Within BEEF-vdW, HfZrAuCu (space group Cmm2) is found to have a mean atomic volume of 19 Å3/atom.

Within r2SCAN, GeSi₂ (space group P-3m1) (under 1 GPa) is found to have a cell length a of 3.882 Å, a lattice constant c of 9.498 Å, a theoretical density of 3.451 g cm⁻³, an average distance from each atom to its closest neighbor of 2.361 Å, a minimum distance from Ge to its nearest neighbors of 2.382 Å and a longest Ge–X distance (X = first-shell neighbor) of 2.396 Å.

Within PBEsol, Mo2Ag2Cu (space group I4mm) (+1.6% uniaxial strain along [001]) (remark: without LO-TO splitting) is found to have a highest Γ-point phonon frequency of 221 cm^-1.

Within HSE06, Ga7P2Bi2Sb3 (space group R3m) is found to have a ΔH_f of -0.2 eV per atom.